Calculated properties

formula; space group; system; functional; remark; result; expt.
SiO2(101) surface (α-cristobalite) bearing 4.9 OH/nm² as single silanols; -; "reaction O-W(NtBu)2(NMe2)* + O3 → O-W(NtBu)2(NMeCH2-OOOH)* (oxidant's insertion; following O-H* + W(NtBu)2(NMe2)2 → O-W(NtBu)2(NMe2)* + HNMe2; the grafted W is bonded to one O of the surface), 1.63 nm² supercell"; transition-state theory on RPBE//r2SCAN+rVV10; "not checked against measurements; a higher saddle may lie on the way; a lower path may exist; one determinant describes ozone poorly"; "log10 of the gas-surface reaction rate in s⁻¹ per free site at a reactant gas pressure of 1 Torr and 100 °C 0.1; log10 of the gas-surface reaction rate in s⁻¹ per free site at a reactant gas pressure of 1 Torr and 200 °C 0.4; log10 of the gas-surface reaction rate in s⁻¹ per free site at a reactant gas pressure of 1 Torr and 300 °C 0.6; log10 of the gas-surface reaction rate in s⁻¹ per free site at a reactant gas pressure of 1 Torr and 400 °C 0.8"; -
cubic Y2O3; Ia-3; F on O's site, net spin 1 μB at charge 0 and 0 μB at charge -1, in a metastable form at charge -1; DD-r2SCAN; "a lower electronic state was found; the host also self-traps holes; such values missed their lab check"; spectral width of the emission at T = 0 K (h⁺ capture, initial q = -1) 0.50 eV; -
corundum (Al2O3); -; Li_{Al}, net magnetization 0 μB (q = 0), 1 μB (q = -1); HISS; "one vibration describes it poorly; from an extrapolated curve; such barriers missed their lab check, and real ones can be far lower"; "Eb (Marcus), electron capture, q = 0 0.57 eV; activation barrier for capture of a hole at charge -1, Marcus model 0.43 eV"; -
β-Ga2O3; -; (Li_{Ga}–Fe_{Ga}) defect complex, charge 0, spin 5/2, on the Ga site with 4 O at a mean 1.84 Å and the Ga site with 6 O at a mean 2.00 Å, about C1 symmetry, nucleus: O with 2 Ga at 1.83 to 1.98 Å and 1 Fe at 1.94 Å, 1.94 Å from the atom with the most spin; HSE06; -; "¹⁷O A-tensor eigenvalue of smallest magnitude -10.0 MHz; ¹⁷O A-tensor eigenvalue of intermediate magnitude -12.0 MHz; largest-magnitude principal value of the ¹⁷O hyperfine tensor -16.6 MHz; core spin-polarisation contribution to A_iso(¹⁷O) 3.08 MHz"; -
thermal ALD of NiAl on Al-terminated NiAl(100) from NiCl2, then Al(CH3)3, then H2; -; doses: 10 Pa for 2 s then 100 Pa for 10 s then 100 Pa for 10 s, with 5 s purges; a mean-field microkinetic model on optB88-vdW//rev-vdW-DF2 (worse than guessing on published processes); "this model missed its lab check; growth may be false or begin too cold, as the functionals may put it too far downhill; growth from the precursor alone may be false; saturation is unsure, as dense layers rebuild the surface; self-limited growth, off the film's composition, with solid C favoured; not yet steady"; "net growth per cycle of aluminum at a deposition temperature of 100 °C 0.00 atoms/nm²; net growth per cycle of nickel at a deposition temperature of 100 °C 1.9 atoms/nm²"; -
aqueous-phase reaction Sc(OH)F(H2O)-NHSc(OH)2(H2O) + H2O2 breaking the Sc-N bond but not the O-O bond of H2O2 (cluster model of ScN); -; 3 additional explicit water molecules, 1 M etchant, alternative to the lowest pathway found, incoming group binds to the metal first; PBE0-D3(BJ)/SMD//B3LYP-D4; "this method missed its lab check; the metal has fewer neighbors than in many solids, so may react far more easily than its film; the metal may hold too few waters; ωB97M-V's barriers on metals are below measured ones; forms with a further bridge, which can be much lower, were left out"; ΔG‡(25 °C, largest rise from reactants or any earlier minimum) 43.8 kJ/mol; -
monoclinic HfO2; P21/c, #14; (Cu_{i}–Ba_{Hf}) defect complex, defect charge of -1; r2SCAN; such values missed their lab check; "initial-state chemical shift of the oxygen 1s binding energy for one atom 3.3 Å from the centre of the defect, referenced to the perfect lattice 0.43 eV; initial-state chemical shift of the oxygen 1s binding energy for one atom 3.5 Å from the centre of the defect, referenced to the perfect lattice -0.56 eV; initial-state chemical shift of the oxygen 1s binding energy for one atom 3.6 Å from the centre of the defect, referenced to the perfect lattice -0.18 eV; initial-state chemical shift of the oxygen 1s binding energy for one atom 3.8 Å from the centre of the defect, referenced to the perfect lattice -0.11 eV; initial-state chemical shift of the oxygen 1s binding energy for one atom 3.9 Å from the centre of the defect, referenced to the perfect lattice -0.62 eV; initial-state chemical shift of the oxygen 1s binding energy for one atom 4.3 Å from the centre of the defect, referenced to the perfect lattice -0.67 eV"; -
bare Cu(110) facet; -; reaction N2H4 → NH2* + NH2* (dissociative adsorption), 1.08 nm² supercell; RPBE//r2SCAN+rVV10; not checked against measurements; "adsorption energy prior to reaction, negative for binding -0.46 eV; overall reaction energy, from the separated reactants to the product -2.03 eV"; -
a-In–Ga–Zn–O with cation ratio In:Ga:Zn = 1:3:6; -; "In atom (bonded to 5 O; 3.64 Å from the defect) at an O vacancy holding one H (charge +1; as H on metal; the missing O was bonded to 1 Ga and 3 Zn; nearest metals Zn at 1.8 Å, Zn at 1.8 Å, Zn at 2.7 Å, Zn at 2.9 Å and Ga at 2.9 Å)"; HSE06 on r2SCAN geometries; "such values missed their lab check, which had only other elements; a learned potential made the glass; includes a lasting rearrangement of the glass"; C_Q(¹¹⁵In) 232 MHz; -
Co; Fm-3m; (331) surface, unreconstructed, vicinal to (111); r2SCAN+rVV10 on rescaled PBEsol geometries; not checked against measurements; specific surface energy 3.03 J m-2; Co (Fm-3m): mean surface energy 2.282 J/m² (high temperature, near melting point)
ZrSi2(021) slab with one Pd atom substituted at the Zr site 4.6 Å below its Si-terminated surface; -; axes c < a < b; rev-vdW-DF2; this method missed its lab check on pure metals; E_sub (Pd replacing Zr, solid Pd and Zr as references) 2.91 eV; -
luzonite Ga3AlAs4; P-43m; Ag on Ga's site, an ordered alloy; r2SCAN; -; "distance between Ag and its nearest neighbor As in the -1 charge state 2.52 Å; silver displacement from the lattice site in the -1 charge state 0.03 Å; distance between Ag and its nearest neighbor As in the -2 charge state 2.52 Å; silver displacement from the lattice site in the -2 charge state 0.00 Å"; -
amorphous form of In2O3; -; "In atom (bonded to 6 O; 2.68 Å from the defect) at interstitial H (charge +1; as a hydroxyl; nearest metals In at 2.4 Å, In at 2.6 Å, In at 2.7 Å, In at 2.9 Å and In at 3.0 Å)"; r2SCAN; "not checked against measurements; a learned potential made the glass; without the cell's charged background, about 0.2 eV higher per unit of positive charge; with the core hole its sign may differ"; "ΔEB(In 1s, initial state) with respect to the pristine-film In average 0.00 eV; initial-state ΔBE(In 1s) vs. the same atom without the defect 0.22 eV"; -
aqueous conversion of [Mn(CH2N5)2(H2O)4] (octahedral, sextet, ligand bound by 2 ring N) to [Mn(CH2N5)2(H2O)3] (trigonal bipyramidal, sextet, ligand bound by 2 ring N); -; "balanced by liquid water; ligand, in any protonation state: 5-aminotetrazolate"; ωB97M-V/SMD//B3LYP-D4 with no outer waters; not checked against measurements; standard Gibbs energy difference (products − reactants) at 25 °C 18.9 kJ/mol; -
first saddle point along the path for aqueous-phase Si–N cleavage by H2PO4⁻ in a Si(NH2)2F–N(SiH3)2 cluster representing silicon nitride; -; "3 further explicit waters, etchant at 1 mol/L, associative path; at this point: Si-O forms and H transfer"; ωB97M-V/SMD//B3LYP-D4; -; "Si–N(leaving group) Wiberg bond index 0.76; charge of the central Si in Knizia's intrinsic atomic orbital scheme 1.81 e; IAO charge q(N) of the leaving atom -1.32 e; Si-O Wiberg bond order (forming bond) 0.17"; -
Si-centred dangling bond with C₃ back-bonds near the nitrogen-incorporated SiO2/4H-SiC polar-face interfaces; -; 0.7 Å into the 4H-SiC from interface 1, the Si face, (0001), of 4H-SiC against nitrided SiO2, total charge 0, reaction: Si-H + HF → Si-F + H2; HISS; "one path at one site in one model; the products have a lower arrangement; not checked against measurements"; "reverse reaction barrier 2.77 eV; reaction energy -0.88 eV"; -
chlorine substituting for oxygen in amorphous indium gallium zinc oxide (In:Ga:Zn = 4:1:1); -; averaged over sites; DD-PBE0; "a learned potential made the glass; not checked against measurements; the sites that gave a value needn't be typical"; reaction energy for filling the oxygen vacancy with ½Cl2 (charge state +2 → +1, Fermi level at the CBM, negative if favorable) -1.42 eV; -
reaction RuCp2* → Ru(cyclo[CCHCHCHCH])(Cp)* + H* on Ru(10-15) precovered with 8.9 CO per nm²; -; supercell area of 1.69 nm²; rev-vdW-DF2; -; "C–H distance in the transition state, breaking bond 1.53 Å; transition-state imaginary-mode wavenumber with immobile slab atoms, sign dropped 862 cm⁻¹; total net Bader charge of the adsorbed species in the TS geometry -0.08 e; zero-point energy contribution to the forward activation barrier -0.13 eV"; -
a-In–Ga–Zn–O with cation ratio In:Ga:Zn = 1:3:2; -; "O atom (bonded to 1 In, 1 Ga and 2 Zn; 2.77 Å from the defect) at an O vacancy holding one H (charge +1; as H on metal; the missing O was bonded to 3 Ga; nearest metals Ga at 1.8 Å, Ga at 1.8 Å, Ga at 3.3 Å, Ga at 3.4 Å and Ga at 3.4 Å)"; r2SCAN; "not checked against measurements; a learned potential made the glass; without the cell's charged background, about 0.2 eV higher per unit of positive charge; with the core hole its sign may differ"; "ΔEB(O 1s, initial state) with respect to the pristine-film O average 0.64 eV; initial-state ΔBE(O 1s) vs. the same atom without the defect 0.15 eV"; -
4H-SiC; -; (V_{C}–N_{C}) defect complex, hk configuration on C sites, total magnetic moment 1 μ_B for q = +2 and 0 μ_B for q = +1; DD-r2SCAN; "a lower electronic state was found; the pair isn't bound at some charges; such barriers missed their lab check, and real ones can be far lower"; "Eb,p (classical, CC diagram, q = +1 before capture) 0.28 eV; activation barrier for capture of a hole at charge +1, Marcus model 0.17 eV"; -
a-Al2O3/a-InGa3Zn2O8 stack; -; "Ga atom (bonded to 5 O at 1.86 to 2.04 Å; 2.8 Å from the defect's centre; 1.0 Å into the amorphous InGa3Zn2O8 from the interface) at interstitial O (charge 0; 0.9 Å into the amorphous InGa3Zn2O8 from the interface) in a stack"; r2SCAN ΔSCF on HSE06 geometries; "atoms' shifts narrowly missed their lab check; one small model of the interface"; ΔBE(Ga 2p) vs. the interior mean of defect-free amorphous InGa3Zn2O8 0.35 eV; -
SnF3-NHSn(OH)3 in water; -; before the bond indicated by the dash is attacked; ωB97M-V/SMD//B3LYP-D4; -; "Sn–N(leaving group) Wiberg bond index 0.90; charge of the central Sn in Knizia's intrinsic atomic orbital scheme 2.15 e; IAO charge q(N) of the leaving atom -1.14 e; highest occupied molecular orbital (HOMO) energy -10.804 eV; LUMO energy (may be a diffuse state) -0.863 eV"; -
gaseous AsH2(NiPr2); -; name: (diisopropylamino)arsine; ωB97M-V//ωB97X-D3(BJ); "not checked against measurements; spin-contaminated; the ion is at best metastable"; negative-ion vertical detachment energy 1.09 eV; -
AlCl3 on Al-terminated theta-phase CuAl2(001) with a preadsorbed iodine density of 6.8 × 10¹⁴ atoms/cm²; -; supercell area of 1.46 nm²; r2SCAN+rVV10//rev-vdW-DF2; "the same calculation in rev-vdW-DF2 missed its lab check on clean surfaces; the surface itself rearranges"; surface binding energy of the adsorbate, Eb (negative if bound) -0.83 eV; -